Calculated properties

Ga5N2Sb3 (R3m) by PET-OMat-S (machine-learned potential) (remark: without LO-TO splitting) → highest optical phonon frequency at Γ 574 cm-1
SrLi2SiTe4 (I222) by PET-MAD-S 1.6 (machine-learned potential) → wavenumber of the lowest-lying optical phonon at the Brillouin zone centre (negative if imaginary) 53.35 cm-1